formula & space group & system & functional & calculated bandgap [eV] \\
\hline
Co2NiAl3 & P4/mmm & - & PBEsol+DMFT & 0.00 \\
Fr3CuAg2Bi2 & C2/m & on the lattice of Fr3CuAg2Sb2 & r2SCAN & 1.25 \\